Calculated properties

Crystal	Space group	System	Functional	Result
β1-Cu3Al	-	vanadium substitutional on Cu (next to 4 Al and 4 Cu), 1 in every 24 substituted	r²SCAN	cell parameter a 5.807 Å; mean dopant–neighbour distance over the 8 closest atoms 2.586 Å; relative change in volume per atom 1.311 %
Ru-Co-Cu compound Ru2Co5Cu5	P3m1, No. 156	Au_{Co} (site 5 of 5), 6.67% Au-doped	r²SCAN	cell parameter a 2.573 Å; unit cell dimension c 24.91 Å; mean dopant–neighbour distance over the 12 closest atoms 2.594 Å; relative change in volume per atom 1.762 %
La-Ga-Al compound LaGa3Al	I4mm, No. 107	-	r²SCAN	cell parameter a 4.518 Å; unit cell dimension c 10.14 Å
gallium bismuth oxide (GaBiO4)	Cmmm, No. 65	-	r²SCAN	cell parameter a 6.566 Å; lattice parameter b 6.696 Å; unit cell dimension c 3.227 Å; mass density 8.021 g/cc; nearest-neighbor distance averaged over all atoms 2.004 Å; shortest nearest-neighbor distance 1.973 Å
titanium tantalum carbide (Ti7TaC4)	R3m, No. 160	W_{Ta}, 1 in every 4 substituted	r²SCAN	cell parameter a 6.099 Å; unit cell dimension c 14.90 Å; mean dopant–neighbour distance over the 3 closest atoms 2.089 Å; relative change in volume per atom -0.731 %
In2PSb	P3m1, No. 156	S_{P}, 1 in every 9 substituted	r²SCAN	cell parameter a 4.425 Å; unit cell dimension c 7.218 Å; mean dopant–neighbour distance over the 4 closest atoms 2.717 Å; relative change in volume per atom 0.983 %
indium telluride (In3Te)	Pnma, No. 62	-	PBEsol	cell parameter a 8.298 Å; lattice parameter b 8.295 Å; unit cell dimension c 6.454 Å; mass density 7.058 g/cc; nearest-neighbor distance averaged over all atoms 3.027 Å; shortest nearest-neighbor distance 3.014 Å
CdZn2Te3	Cc	Cu substituting for Cd, 1 in 6	r²SCAN	cell parameter a 7.629 Å; lattice parameter b 13.19 Å; unit cell dimension c 7.607 Å; mean dopant–neighbour distance over the 4 closest atoms 2.598 Å; relative change in volume per atom -1.927 %
Au-Ag-Zn compound Au3Ag2Zn2	C2/m, No. 12	Mg_{Zn}, 1 in every 8 substituted	r²SCAN	cell parameter a 9.035 Å; lattice parameter b 4.058 Å; unit cell dimension c 6.460 Å; mean dopant–neighbour distance over the 12 closest atoms 2.884 Å; relative change in volume per atom 0.722 %
Bi2OS2	Cmme	P substituting for S (4-fold site), 1 in 12	rVV10	cell parameter a 5.672 Å; lattice parameter b 5.658 Å; unit cell dimension c 14.16 Å; mean dopant–neighbour distance over the 4 closest atoms 2.869 Å; relative change in volume per atom -0.151 %
In2Ga2SSe3	P3m1, No. 156	-	rVV10	cell parameter a 3.929 Å; unit cell dimension c 32.78 Å
Ge9Si2C	P3m1, No. 156	-	r²SCAN	cell parameter a 3.856 Å; unit cell dimension c 19.13 Å
In2BP3	I-4m2, No. 119	Zn_{In}, 1 in every 10 substituted	r²SCAN	cell parameter a 3.722 Å; unit cell dimension c 17.26 Å; mean dopant–neighbour distance over the 4 closest atoms 2.338 Å; relative change in volume per atom -2.299 %
W-Al compound W3Al8	C2/m, No. 12	-	r²SCAN	cell parameter a 9.111 Å; lattice parameter b 3.658 Å; unit cell dimension c 10.02 Å; mass density 7.774 g/cc; nearest-neighbor distance averaged over all atoms 2.629 Å; lattice angle β of the conventional cell 101.0 degrees
cesium lanthanum ruthenium oxide (Cs2LaRuO6)	I4/mmm, No. 139	-	r²SCAN	cell parameter a 6.130 Å; unit cell dimension c 8.667 Å; mass density 6.137 g/cc; nearest-neighbor distance averaged over all atoms 2.187 Å; mean nearest-neighbour (NN) distance of cesium for a coordination number of 12 3.077 Å
Ta3W4	I4/mmm	-	r²SCAN	cell parameter a 3.205 Å; unit cell dimension c 22.74 Å